Within PBE, the TiGeSi(110) surface in F222, orthorhombic (6.3 Å thin film) is found to have a density of states within about 0.2 eV of the Fermi energy of 0.463 states/eV per atom.

the Pd2Au3Ag(100) surface in C2/m, monoclinic (6.9 Å thin film) was studied in LDA (remark: doubtful), where its density of states within about 0.2 eV of the Fermi energy equals 0.443 states/eV per atom.